Relaxed structures from a DFT study of these cases, among others:
- an antiparallel bilayer of MgCl2 on GaS in AbbA BaC stacking; sites lettered from the bottom, anions in capitals, strained to a common lattice
- an antiparallel bilayer of MgCl2 on GaS in AbbA CbA stacking; sites lettered from the bottom, anions in capitals, strained to a common lattice
- an antiparallel bilayer of MgCl2 on GaS midway between AbbA BaC and AbbA CbA stacking; sites lettered from the bottom, anions in capitals, strained to a common lattice
- an antiparallel bilayer of MgCl2 on GaS in AbbA AcB stacking; sites lettered from the bottom, anions in capitals, strained to a common lattice
- an antiparallel bilayer of MgCl2 on GaS sliding from AbbA BaC to AbbA CbA stacking; sites lettered from the bottom, anions in capitals, strained to a common lattice
- an antiparallel bilayer of MgCl2 on GaS with its upper layer shifted 1/6 of the cell's long diagonal from AbbA AcB stacking; sites lettered from the bottom, anions in capitals, strained to a common lattice
- an antiparallel bilayer of MgCl2 on GaS with its upper layer shifted 5/12 of the cell's long diagonal from AbbA AcB stacking; sites lettered from the bottom, anions in capitals, strained to a common lattice
- an antiparallel bilayer of MgCl2 on GaS with its upper layer shifted 7/12 of the cell's long diagonal from AbbA AcB stacking; sites lettered from the bottom, anions in capitals, strained to a common lattice

They can include metastable forms, forms that only their symmetry keeps from distorting, and reference structures, such as a clean host or a free molecule. Many lattices were held, and may come from another functional.

A free-standing sheet (2 Ga and 2 S atoms), relaxed in r2SCAN+rVV10:
4
Lattice="3.1072 -1.7939 0 3.1072 1.7939 0 0 0 19" pbc="T T F"
S 0 0 7.21
Ga 2.071 0 8.281
Ga 2.071 0 10.719
S 0 0 11.79

A free-standing sheet (2 Cl and 1 Mg atoms), relaxed in r2SCAN+rVV10:
3
Lattice="3.1072 -1.7939 0 3.1072 1.7939 0 0 0 17" pbc="T T F"
Cl 0 0 7.122
Mg 2.071 0 8.5
Cl 4.143 0 9.878

A free-standing sheet (2 Cl, 2 Ga, 1 Mg and 2 S atoms), relaxed in r2SCAN+rVV10:
7
Lattice="3.1072 -1.7939 0 3.1072 1.7939 0 0 0 25" pbc="T T F"
S 0 0 6.966
Ga 2.071 0 8.037
Ga 2.071 0 10.475
S 0 0 11.546
Cl 0 0 15.303
Mg 4.143 0 16.682
Cl 2.071 0 18.06

A free-standing sheet (2 Cl, 2 Ga, 1 Mg and 2 S atoms), relaxed in r2SCAN+rVV10 with the layers' lateral shift held:
7
Lattice="3.1072 -1.7939 0 3.1072 1.7939 0 0 0 25" pbc="T T F"
S 0.008 0 7.082
Ga 2.079 0 8.153
Ga 2.065 0 10.591
S 6.205 0 11.662
Cl 1.041 0 15.174
Mg 5.177 0 16.552
Cl 3.103 0 17.93

A free-standing sheet (2 Cl, 2 Ga, 1 Mg and 2 S atoms), relaxed in r2SCAN+rVV10:
7
Lattice="3.1072 -1.7939 0 3.1072 1.7939 0 0 0 25" pbc="T T F"
S 0 0 7.258
Ga 2.071 0 8.33
Ga 2.071 0 10.767
S 0 0 11.837
Cl 2.071 0 15.025
Mg 0 0 16.401
Cl 4.143 0 17.78

A free-standing sheet (2 Cl, 2 Ga, 1 Mg and 2 S atoms), relaxed in r2SCAN+rVV10 with the layers' lateral shift held:
7
Lattice="3.1072 -1.7939 0 3.1072 1.7939 0 0 0 25" pbc="T T F"
S 6.211 0 7.225
Ga 2.068 0 8.297
Ga 2.075 0 10.734
S 0.004 0 11.805
Cl 2.587 0 15.046
Mg 0.518 0 16.423
Cl 4.662 0 17.801

A free-standing sheet (2 Cl, 2 Ga, 1 Mg and 2 S atoms), relaxed in r2SCAN+rVV10 with the layers' lateral shift held:
7
Lattice="3.1072 -1.7939 0 3.1072 1.7939 0 0 0 25" pbc="T T F"
S 6.214 0 7.206
Ga 2.071 0 8.277
Ga 2.073 0 10.715
S 0 0 11.785
Cl 3.108 0 15.065
Mg 1.035 0 16.442
Cl 5.178 0 17.82

A free-standing sheet (2 Cl, 2 Ga, 1 Mg and 2 S atoms), relaxed in r2SCAN+rVV10 with the layers' lateral shift held:
7
Lattice="3.1072 -1.7939 0 3.1072 1.7939 0 0 0 25" pbc="T T F"
S 0.003 0 7.229
Ga 2.074 0 8.301
Ga 2.07 0 10.738
S 6.211 0 11.809
Cl 3.629 0 15.04
Mg 1.552 0 16.417
Cl 5.694 0 17.796

A free-standing sheet (2 Cl, 2 Ga, 1 Mg and 2 S atoms), relaxed in r2SCAN+rVV10:
7
Lattice="3.1072 -1.7939 0 3.1072 1.7939 0 0 0 25" pbc="T T F"
S 0 0 7.264
Ga 2.071 0 8.335
Ga 2.071 0 10.773
S 0 0 11.843
Cl 4.143 0 15.017
Mg 2.071 0 16.394
Cl 0 0 17.772

A free-standing sheet (2 Cl, 2 Ga, 1 Mg and 2 S atoms), relaxed in r2SCAN+rVV10 with the layers' lateral shift held:
7
Lattice="3.1072 -1.7939 0 3.1072 1.7939 0 0 0 25" pbc="T T F"
S 6.207 0 7.081
Ga 2.065 0 8.152
Ga 2.077 0 10.59
S 0.008 0 11.661
Cl 5.173 0 15.176
Mg 3.109 0 16.554
Cl 1.04 0 17.932

A free-standing sheet (2 Ga and 2 S atoms), relaxed in rev-vdW-DF2:
4
Lattice="3.1272 -1.8055 0 3.1272 1.8055 0 0 0 19" pbc="T T F"
S 0 0 7.185
Ga 2.085 0 8.273
Ga 2.085 0 10.727
S 0 0 11.815

A free-standing sheet (2 Cl and 1 Mg atoms), relaxed in rev-vdW-DF2:
3
Lattice="3.1272 -1.8055 0 3.1272 1.8055 0 0 0 17" pbc="T T F"
Cl 0 0 7.116
Mg 2.085 0 8.5
Cl 4.17 0 9.884

A free-standing sheet (2 Cl, 2 Ga, 1 Mg and 2 S atoms), relaxed in rev-vdW-DF2:
7
Lattice="3.1272 -1.8055 0 3.1272 1.8055 0 0 0 25" pbc="T T F"
S 0 0 6.969
Ga 2.085 0 8.057
Ga 2.085 0 10.511
S 0 0 11.599
Cl 0 0 15.277
Mg 4.17 0 16.662
Cl 2.085 0 18.045

A free-standing sheet (2 Cl, 2 Ga, 1 Mg and 2 S atoms), relaxed in rev-vdW-DF2 with the layers' lateral shift held:
7
Lattice="3.1272 -1.8055 0 3.1272 1.8055 0 0 0 25" pbc="T T F"
S 0.009 0 7.069
Ga 2.094 0 8.158
Ga 2.077 0 10.611
S 6.244 0 11.7
Cl 1.048 0 15.169
Mg 5.21 0 16.553
Cl 3.123 0 17.937

A free-standing sheet (2 Cl, 2 Ga, 1 Mg and 2 S atoms), relaxed in rev-vdW-DF2:
7
Lattice="3.1272 -1.8055 0 3.1272 1.8055 0 0 0 25" pbc="T T F"
S 0 0 7.242
Ga 2.085 0 8.33
Ga 2.085 0 10.784
S 0 0 11.872
Cl 2.085 0 15.026
Mg 0 0 16.409
Cl 4.17 0 17.792

A free-standing sheet (2 Cl, 2 Ga, 1 Mg and 2 S atoms), relaxed in rev-vdW-DF2 with the layers' lateral shift held:
7
Lattice="3.1272 -1.8055 0 3.1272 1.8055 0 0 0 25" pbc="T T F"
S 6.25 0 7.207
Ga 2.08 0 8.296
Ga 2.089 0 10.749
S 0.005 0 11.838
Cl 2.604 0 15.049
Mg 0.522 0 16.432
Cl 4.692 0 17.816

A free-standing sheet (2 Cl, 2 Ga, 1 Mg and 2 S atoms), relaxed in rev-vdW-DF2 with the layers' lateral shift held:
7
Lattice="3.1272 -1.8055 0 3.1272 1.8055 0 0 0 25" pbc="T T F"
S 6.254 0 7.191
Ga 2.084 0 8.28
Ga 2.086 0 10.733
S 0 0 11.822
Cl 3.128 0 15.063
Mg 1.042 0 16.446
Cl 5.211 0 17.83

A free-standing sheet (2 Cl, 2 Ga, 1 Mg and 2 S atoms), relaxed in rev-vdW-DF2 with the layers' lateral shift held:
7
Lattice="3.1272 -1.8055 0 3.1272 1.8055 0 0 0 25" pbc="T T F"
S 0.003 0 7.213
Ga 2.088 0 8.302
Ga 2.083 0 10.755
S 6.25 0 11.844
Cl 3.652 0 15.041
Mg 1.562 0 16.424
Cl 5.73 0 17.808

A free-standing sheet (2 Cl, 2 Ga, 1 Mg and 2 S atoms), relaxed in rev-vdW-DF2:
7
Lattice="3.1272 -1.8055 0 3.1272 1.8055 0 0 0 25" pbc="T T F"
S 0 0 7.254
Ga 2.085 0 8.343
Ga 2.085 0 10.796
S 0 0 11.884
Cl 4.17 0 15.01
Mg 2.085 0 16.392
Cl 0 0 17.776

A free-standing sheet (2 Cl, 2 Ga, 1 Mg and 2 S atoms), relaxed in rev-vdW-DF2 with the layers' lateral shift held:
7
Lattice="3.1272 -1.8055 0 3.1272 1.8055 0 0 0 25" pbc="T T F"
S 6.246 0 7.07
Ga 2.077 0 8.158
Ga 2.091 0 10.612
S 0.01 0 11.701
Cl 5.206 0 15.168
Mg 3.129 0 16.553
Cl 1.047 0 17.936

A free-standing sheet (2 Cl and 1 Mg atoms), relaxed in optB86b-vdW:
3
Lattice="3.1205 -1.8016 0 3.1205 1.8016 0 0 0 17" pbc="T T F"
Cl 0 0 7.113
Mg 2.08 0 8.5
Cl 4.161 0 9.887

A free-standing sheet (2 Cl, 2 Ga, 1 Mg and 2 S atoms), relaxed in optB86b-vdW:
7
Lattice="3.1205 -1.8016 0 3.1205 1.8016 0 0 0 25" pbc="T T F"
S 0 0 6.971
Ga 2.08 0 8.062
Ga 2.08 0 10.511
S 0 0 11.602
Cl 0 0 15.267
Mg 4.161 0 16.655
Cl 2.08 0 18.042

A free-standing sheet (2 Cl, 2 Ga, 1 Mg and 2 S atoms), relaxed in optB86b-vdW with the layers' lateral shift held:
7
Lattice="3.1205 -1.8016 0 3.1205 1.8016 0 0 0 25" pbc="T T F"
S 0.01 0 7.071
Ga 2.09 0 8.162
Ga 2.072 0 10.611
S 6.229 0 11.703
Cl 1.047 0 15.159
Mg 5.199 0 16.547
Cl 3.116 0 17.933

A free-standing sheet (2 Cl, 2 Ga, 1 Mg and 2 S atoms), relaxed in optB86b-vdW:
7
Lattice="3.1205 -1.8016 0 3.1205 1.8016 0 0 0 25" pbc="T T F"
S 0 0 7.24
Ga 2.08 0 8.33
Ga 2.08 0 10.78
S 0 0 11.87
Cl 2.08 0 15.022
Mg 0 0 16.407
Cl 4.161 0 17.794

A free-standing sheet (2 Cl, 2 Ga, 1 Mg and 2 S atoms), relaxed in optB86b-vdW with the layers' lateral shift held:
7
Lattice="3.1205 -1.8016 0 3.1205 1.8016 0 0 0 25" pbc="T T F"
S 6.236 0 7.207
Ga 2.075 0 8.298
Ga 2.085 0 10.747
S 0.006 0 11.838
Cl 2.598 0 15.042
Mg 0.521 0 16.428
Cl 4.682 0 17.814

A free-standing sheet (2 Cl, 2 Ga, 1 Mg and 2 S atoms), relaxed in optB86b-vdW with the layers' lateral shift held:
7
Lattice="3.1205 -1.8016 0 3.1205 1.8016 0 0 0 25" pbc="T T F"
S 6.24 0 7.191
Ga 2.079 0 8.281
Ga 2.082 0 10.731
S 0 0 11.821
Cl 3.122 0 15.056
Mg 1.04 0 16.443
Cl 5.2 0 17.829

A free-standing sheet (2 Cl, 2 Ga, 1 Mg and 2 S atoms), relaxed in optB86b-vdW with the layers' lateral shift held:
7
Lattice="3.1205 -1.8016 0 3.1205 1.8016 0 0 0 25" pbc="T T F"
S 0.004 0 7.214
Ga 2.084 0 8.304
Ga 2.077 0 10.754
S 6.236 0 11.845
Cl 3.645 0 15.033
Mg 1.559 0 16.419
Cl 5.718 0 17.806

A free-standing sheet (2 Cl, 2 Ga, 1 Mg and 2 S atoms), relaxed in optB86b-vdW:
7
Lattice="3.1205 -1.8016 0 3.1205 1.8016 0 0 0 25" pbc="T T F"
S 0 0 7.252
Ga 2.08 0 8.343
Ga 2.08 0 10.792
S 0 0 11.883
Cl 4.161 0 15.005
Mg 2.08 0 16.391
Cl 0 0 17.777

A free-standing sheet (2 Cl, 2 Ga, 1 Mg and 2 S atoms), relaxed in optB86b-vdW with the layers' lateral shift held:
7
Lattice="3.1205 -1.8016 0 3.1205 1.8016 0 0 0 25" pbc="T T F"
S 6.232 0 7.072
Ga 2.071 0 8.163
Ga 2.088 0 10.612
S 0.011 0 11.703
Cl 5.194 0 15.158
Mg 3.123 0 16.546
Cl 1.045 0 17.932

A free-standing sheet (2 Cl and 1 Mg atoms), relaxed in LDA:
3
Lattice="3.0667 -1.7706 0 3.0667 1.7706 0 0 0 17" pbc="T T F"
Cl 0 0 7.127
Mg 2.044 0 8.5
Cl 4.089 0 9.873

A free-standing sheet (2 Cl, 2 Ga, 1 Mg and 2 S atoms), relaxed in LDA:
7
Lattice="3.0667 -1.7706 0 3.0667 1.7706 0 0 0 25" pbc="T T F"
S 0 0 7.027
Ga 2.044 0 8.105
Ga 2.044 0 10.514
S 0 0 11.593
Cl 0 0 15.237
Mg 4.089 0 16.611
Cl 2.044 0 17.983

A free-standing sheet (2 Cl, 2 Ga, 1 Mg and 2 S atoms), relaxed in LDA with the layers' lateral shift held:
7
Lattice="3.0667 -1.7706 0 3.0667 1.7706 0 0 0 25" pbc="T T F"
S 0.006 0 7.141
Ga 2.051 0 8.22
Ga 2.039 0 10.629
S 6.126 0 11.708
Cl 1.026 0 15.109
Mg 5.11 0 16.483
Cl 3.064 0 17.855

A free-standing sheet (2 Cl, 2 Ga, 1 Mg and 2 S atoms), relaxed in LDA:
7
Lattice="3.0667 -1.7706 0 3.0667 1.7706 0 0 0 25" pbc="T T F"
S 0 0 7.33
Ga 2.044 0 8.408
Ga 2.044 0 10.817
S 0 0 11.896
Cl 2.044 0 14.941
Mg 0 0 16.313
Cl 4.089 0 17.686

A free-standing sheet (2 Cl, 2 Ga, 1 Mg and 2 S atoms), relaxed in LDA with the layers' lateral shift held:
7
Lattice="3.0667 -1.7706 0 3.0667 1.7706 0 0 0 25" pbc="T T F"
S 6.129 0 7.295
Ga 2.04 0 8.373
Ga 2.049 0 10.782
S 0.005 0 11.861
Cl 2.554 0 14.965
Mg 0.511 0 16.338
Cl 4.601 0 17.711

A free-standing sheet (2 Cl, 2 Ga, 1 Mg and 2 S atoms), relaxed in LDA with the layers' lateral shift held:
7
Lattice="3.0667 -1.7706 0 3.0667 1.7706 0 0 0 25" pbc="T T F"
S 6.132 0 7.274
Ga 2.043 0 8.352
Ga 2.047 0 10.761
S 0.001 0 11.84
Cl 3.068 0 14.986
Mg 1.022 0 16.359
Cl 5.111 0 17.732

A free-standing sheet (2 Cl, 2 Ga, 1 Mg and 2 S atoms), relaxed in LDA with the layers' lateral shift held:
7
Lattice="3.0667 -1.7706 0 3.0667 1.7706 0 0 0 25" pbc="T T F"
S 0.003 0 7.3
Ga 2.048 0 8.378
Ga 2.042 0 10.787
S 6.129 0 11.866
Cl 3.58 0 14.958
Mg 1.533 0 16.331
Cl 5.62 0 17.704

A free-standing sheet (2 Cl, 2 Ga, 1 Mg and 2 S atoms), relaxed in LDA:
7
Lattice="3.0667 -1.7706 0 3.0667 1.7706 0 0 0 25" pbc="T T F"
S 0 0 7.34
Ga 2.044 0 8.418
Ga 2.044 0 10.827
S 0 0 11.906
Cl 4.089 0 14.926
Mg 2.044 0 16.3
Cl 0 0 17.672

A free-standing sheet (2 Cl, 2 Ga, 1 Mg and 2 S atoms), relaxed in LDA with the layers' lateral shift held:
7
Lattice="3.0667 -1.7706 0 3.0667 1.7706 0 0 0 25" pbc="T T F"
S 6.128 0 7.14
Ga 2.039 0 8.219
Ga 2.049 0 10.628
S 0.006 0 11.707
Cl 5.107 0 15.11
Mg 3.068 0 16.484
Cl 1.025 0 17.856

A free-standing sheet (2 Cl, 2 Ga, 1 Mg and 2 S atoms), relaxed in r2SCAN+rVV10 with the layers' lateral shift held:
7
Lattice="3.1072 -1.7939 0 3.1072 1.7939 0 0 0 25" pbc="T T F"
S 3.107 1.786 7.148
Ga 2.071 -0.008 8.219
Ga 2.072 0.006 10.657
S 3.108 -1.785 11.728
Cl 3.108 0.443 15.111
Mg 1.035 0.45 16.489
Cl 5.178 0.453 17.867
